{"formula": "tellurium-doped InP (F-43m) with a dopant concentration of 6.1×10²⁰ atoms/cm³ (3.12% of the phosphorus replaced)", "case": "periodic array of neutral dopants, at the undoped r2SCAN+rVV10 lattice, no spin-orbit coupling", "xc": "LAK on r2SCAN geometries", "remark": "not checked against measurements", "dopant scattering strength for electrons 0.90 eV from the band edge at scattering vector 0.93 Å⁻¹, as rms matrix element times cell volume [eV Å³]": 52}
{"formula": "InGaZnO4 (R3m) with Ti on 6.25% of the Zn sites (7.7×10²⁰ cm⁻³)", "case": "crystal with Ga and Zn in separate layers, periodic array of neutral dopants, at the undoped r2SCAN lattice, no spin-orbit coupling", "xc": "LAK on r2SCAN geometries", "remark": "not checked against measurements", "dopant scattering strength for electrons 1.09 eV from the band edge at scattering vector 0.60 Å⁻¹, as rms matrix element times cell volume [eV Å³]": 14}
{"formula": "InGaZnO4 (R3m) with Si on 25% of the In sites (3.1×10²¹ cm⁻³)", "case": "crystal with Ga and Zn in separate layers, periodic array of neutral dopants, at the undoped r2SCAN lattice, no spin-orbit coupling", "xc": "HSE06 on r2SCAN geometries", "remark": "not checked against measurements", "dopant scattering strength for electrons 2.69 eV from the band edge at scattering vector 1.12 Å⁻¹, as rms matrix element times cell volume [eV Å³]": 19}
{"formula": "Lu-doped InGaZnO4 (R3m, 25% of Zn sites substituted, 3.1×10²¹ cm⁻³)", "case": "crystal with Ga and Zn in separate layers, periodic array of neutral dopants, at the undoped r2SCAN lattice, no spin-orbit coupling", "xc": "TASK on r2SCAN geometries", "remark": "not checked against measurements", "dopant scattering strength for electrons 2.69 eV from the band edge at scattering vector 1.12 Å⁻¹, as rms matrix element times cell volume [eV Å³]": 23}